DFT results

α-Al2O3 in R-3c, Te on O's site, net spin 0 μB at charge 0 and 1 μB at charge -1 by DD-r2SCAN (remark: one charge is never the lowest (negative U); one vibration describes it poorly; from an extrapolated curve; such values missed their lab check) → Huang–Rhys factor in charge state -1, starting from the geometry of charge state 0 100
alpha-quartz SiO2 in P3_221, C_O–Cu_i, net spin moment: 2 μB for charge +1, 1 μB for charge 0 by DFT-r2SCAN (remark: the spin is unsure; one vibration describes it poorly; such values missed their lab check) → Huang–Rhys factor in charge state +1, starting from the geometry of charge state 0 48, effective harmonic phonon energy of the q = +1 potential energy curve in the +1/0 configuration coordinate diagram 16 meV, Huang–Rhys factor in charge state 0, starting from the geometry of charge state +1 82, effective harmonic phonon energy of the q = 0 potential energy curve in the +1/0 configuration coordinate diagram 13 meV, luminescence band width at 0 K for capture of an electron by the defect with charge +1 0.53 eV, PL FWHM (0 K, hole capture, initial charge 0) 0.49 eV